| Formula | Space group | Case | Functional | Remark | Result |
|---|---|---|---|---|---|
| bare (100)-oriented TiN surface | - | ordered monolayer of the carboxylic acid C3H6O2 (R-COOH → RCOO* + ½ H2, R = ethyl), molecular coverage 3.2 nm⁻², 2 per periodic cell | rev-vdW-DF2 | this kind of calculation missed its lab check; such changes were mostly too negative | work function shift ΔΦ on coating 0.04 eV |
| monoclinic HfO2 | P2_1/c | Ni atom occupying a Hf lattice site, most favourable atomic arrangement for each defect charge | r²SCAN | the spin is unsure; the supercell may bias an open shell's anisotropy; not checked against measurements | biaxial strain coefficient of the formation energy, (001) plane, tensile strain positive, charge state q = 0 111 meV/%; dE_f/dε (uniaxial stress ∥ [100], tensile ε > 0, q = 0) -7 meV/% |
| Pd2Si (palladium silicide) | P-62m | chemical (antisite) disorder, LRO parameter 0.76, ordered = 1, random = 0 | r2SCAN on PBEsol geometries | the lattice partly rebuilt itself on relaxing; a cell changed shape, which a film might not allow; not fully relaxed | N(EF) 0.26 states/(eV atom); per-atom energy increase over the pristine crystal 0.142 eV per atom |
| 2H-WS2 | P6_3/mmc | Cr atom occupying a W lattice site, under the most favourable growth conditions for the dopant, Δμ_Cr = -2.66 eV and Δμ_W = -2.74 eV relative to the elemental phases | r2SCAN+rVV10 with HSE06 band edges | not checked against measurements | defect formation energy at the valence band maximum (q = 0) 0.82 eV; defect formation energy at the valence band maximum (q = -1) 1.97 eV; defect formation energy at the valence band maximum (q = -2) 3.72 eV; defect formation energy with EF halfway between the VBM and CBM 0.82 eV |
| amorphous SiO2 with 4.1 OH/nm² | - | reaction O-H* + HfCl4 → O-HfCl3* + HCl at a full inhibitor layer of acetic acid (bound by AcOH + OH* → C2H3O2* + H2O; 3.4 per nm²), less one molecule per cell,, A = 1.45 nm² per cell | HSE06-D3(BJ)//r2SCAN+rVV10 | not checked against measurements; one patch of a glass that a learned potential made; the slab has a lower form | saddle-point energy relative to the isolated reactants -0.45 eV; surface reaction barrier starting from the adsorbed state 0.79 eV; inhibitor-induced shift in transition-state energy (inhibited minus uninhibited surface, each at its best site) 0.28 eV; reaction energy with the products still adsorbed, referenced to the separated reactants -0.79 eV; reaction energy from the separated reactants to the separated products -0.51 eV |
| an isolated pair of neutral C and Na atoms | - | lowest electronic state found, the interaction energy over the bare nuclei's repulsion | scalar-relativistic r2SCAN | not checked against measurements | Coulomb screening factor for atoms 0.3 Å apart 0.233; Coulomb screening factor for atoms 0.35 Å apart 0.193; Coulomb screening factor for atoms 0.4 Å apart 0.158; Coulomb screening factor for atoms 0.45 Å apart 0.129; Coulomb screening factor for atoms 0.5 Å apart 0.105; Coulomb screening factor for atoms 0.6 Å apart 0.0703 |
| hydrogen-free a-SiOC containing 9 at.% carbon (Si42C10O64 cell) | - | reaction Si-C + H2O → Si-OH + H-C of one molecule with one Si-C bond, cleavage of one 1.94 Å bond chosen for a low-lying transition state, between an attacked Si bonded to 3 O and 1 C and a leaving C bonded to 4 Si at 106°, 110° and 114° to the cleaved bond | PBE0-D3(BJ) on r2SCAN+rVV10 geometries | the glass is a bond-switching model | calculated gamma-point energy gap of the simulation cell before exposure to the molecule 7.16 eV; calculated HOMO–LUMO gap of the reactant-complex cell at Γ 7.22 eV; calculated HOMO–LUMO gap of the transition-state cell at Γ 5.77 eV; calculated supercell band gap at Γ in the product state 7.32 eV |
| gas-phase reaction NbCl3 → NbCl2 + Cl | - | - | CCSD(T)//PBE0-D3(BJ) | not checked against measurements | heat of reaction, ΔH, at 298 K 408.9 kJ/mol |
| InGaZnO4 (indium gallium zinc oxide) | P2/m | S atom occupying an O lattice site, ordered cation sublattice, most stable configuration taken separately for each charge state | HSE06 | not checked against measurements | defect relaxation volume for q = 0 14.4 Å^3; biaxial strain coefficient of the formation energy, (001) plane, tensile strain positive, charge state q = 0 -13 meV/%; dE_f/dε (uniaxial stress ∥ [100], tensile ε > 0, q = 0) -7 meV/% |
| amorphous TiO2 with 4.1 OH/nm² | - | bis(dimethylamino)dimethylsilane adsorbed, A = 1.46 nm² per cell | transition-state theory on optB88-vdW//r2SCAN+rVV10 | not checked against measurements; one patch of a glass that a learned potential made | Arrhenius activation energy for molecular desorption (250 °C) 1.25 eV; log10(k_des/s⁻¹) for molecular desorption at 150 °C 5.7; log10(k_des/s⁻¹) for molecular desorption at 250 °C 8.6; log10(k_des/s⁻¹) for molecular desorption at 350 °C 10.5; log10(k_des/s⁻¹) for molecular desorption at 450 °C 11.9 |
| cubic Y2O3 | Ia-3 | Sn atom occupying an Y lattice site, substitutional site 8a, coordination number 6 with O ligands, mean bond length at the site 2.28 Å | r2SCAN with HSE06 band edges | this method missed its lab check | highest stable charge q 1 e |
| monoclinic ZrO2 | P2_1/c | O vacancy, net charge 0, at the O lattice position having 4 Zr atoms 2.15 to 2.27 Å away | r²SCAN | such values missed their lab check, which had only other elements | initial-state Zr 3d core-level binding-energy shift relative to the perfect crystal (single atom 2.2 Å from the defect center, lower value of the 2 inequivalent sites at that distance) -0.43 eV; initial-state chemical shift of the zirconium 3d binding energy, referenced to the perfect lattice, for the atom with the higher value of 2 distinct kinds lying 2.2 Å from the centre of the defect -0.23 eV; initial-state Zr 3d core-level binding-energy shift relative to the perfect crystal (single atom 2.3 Å from the defect center, lower value of the 2 inequivalent sites at that distance) -0.43 eV; initial-state chemical shift of the zirconium 3d binding energy, referenced to the perfect lattice, for the atom with the higher value of 2 distinct kinds lying 2.3 Å from the centre of the defect -0.17 eV |
| (001)-oriented polar orthorhombic Hf0.5Zr0.5O2 film (space group Pca2_1) between two short-circuited CoAl(110) electrodes | - | 8 cation planes thick, ordered alloy, CsCl-type CoAl strained to fit the film, abrupt single-domain model, polarization counted from cubic fluorite, polarized from bottom to top, with one O moved from the film's outermost layer into the electrode at the top interface, one per 79 Å², neutral cell, planes counted from the interface that the polarization points away from | r2SCAN+rVV10 | not checked against measurements; the electrode is strained by up to 6.9% | ΔE_band relative to EF at cation plane no. 7 (defective − defect-free) -0.44 eV; ΔE_band relative to EF at cation plane no. 8 (defective − defect-free) -0.19 eV |
| a-SiOCN (11 at.% H, Si40O40N18C10H14 supercell) | - | one CO molecule, most favorable site in one cell, center to nearest glass atom 3.15 Å before insertion, shortest contact after insertion 2.95 Å for O–H | rev-vdW-DF2 on r2SCAN+rVV10 geometries | not checked against measurements; the glass is a bond-switching model; for the intact gas, which may also react with the glass | binding energy of the dissolved species in the host (free gas as zero, negative if bound) -0.38 eV |
| diamond cubic Si | - | Cd interstitial defect, charge +1, spin 1/2, about Td symmetry, nucleus: Cd with 10 Si at 2.53 to 2.80 Å, part of the defect and with the most spin | HSE06 | this charge is never the stable one; probably depends on the cell's size; the isotropic part lacks core polarization | principal ¹¹¹Cd hyperfine value (smallest in size) -3663 MHz; principal ¹¹¹Cd hyperfine value (middle in size) -3663 MHz; principal ¹¹¹Cd hyperfine value (largest in size) -3663 MHz |
| SiI3CH3 adsorbed on Si-terminated ZrSi2(021) (axes c < a < b) | - | - | optB88-vdW//rev-vdW-DF2 | the same calculation in rev-vdW-DF2 missed its lab check | ΔE_ads (negative for stable adsorption) -0.87 eV; ΔE_form (ref. CH4(g), SiH4(g), HI(g), H2(g)) -2.88 eV |
| Zr2Si (zirconium silicide) | I4/mcm | Zr-on-Si antisite defect | r²SCAN | - | relaxation volume V_rel calculated with a supercell of 96 lattice sites 11.4 Å^3 |
| gas-phase dissociative ionization e⁻ + Mg(iPr)Cl → MgCl + iPr⁺ + 2 e⁻ | - | - | PBE0-D3(BJ)//ωB97X-D3(BJ) | not checked against measurements | thermochemical reaction threshold ΔE(0 K) 9.36 eV |
| gas-phase dissociative electron attachment e⁻ + W(vinyl)Cl5 → W(vinyl)Cl4⁻ + Cl | - | - | r2SCAN-D4//ωB97X-D3(BJ) | not checked against measurements | thermochemical reaction threshold ΔE(0 K) -0.59 eV |
| single Cu atom on S-deficient freestanding monolayer 1H-WS2, two neighbouring S atoms removed from the top surface | - | adsorption geometry, approach from the underside | r2SCAN+rVV10 | - | QTAIM charge of Cu 0.56 e; Hirshfeld spin population of Cu, N↑ − N↓ 0.05 Bohr magnetons; net magnetic moment (spin) 1 Bohr magnetons; shortest copper–sulfur distance 2.22 angstrom; shortest copper–tungsten distance 2.69 angstrom |
| gas-phase dissociation GaBr3(py) → GaBr2(py) + Br | - | py: pyridine | ωB97M-V//ωB97X-D3(BJ) | not checked against measurements | dissociation energy at 0 K 3.77 eV |
| W(OH)F4_ads → WOF4_ads + H_ads on silicon-terminated tetragonal WSi2(112) | - | - | r2SCAN+rVV10//rev-vdW-DF2 | this method puts whole depositions too far uphill | surface reaction energy ΔE, each adsorbate in its own cell 0.53 eV |
| amorphous InGaZnO_x (In/Ga/Zn molar ratio 1/1/4) | - | Zn atom (bonded to 4 O at 1.90 to 2.06 Å) (the higher in coupling of 2 such), quenched structure 2, no defects | r²SCAN | such values missed their lab check; a learned potential made the glass | ⁶⁷Zn C_Q 19.2 MHz; asymmetry ηQ of the quadrupole coupling tensor 0.73 |
| gaseous MgCp | - | name: (cyclopentadienyl)magnesium | ωB97X-D3(BJ) | - | charge on the Mg atom from Hirshfeld population analysis (HPA) 0.30 e; total Hirshfeld charge of the cyclopentadienyl group -0.30 e; spin population (Hirshfeld) of the magnesium atom 0.90; integrated spin density on the cyclopentadienyl moiety (Hirshfeld partitioning) 0.09 |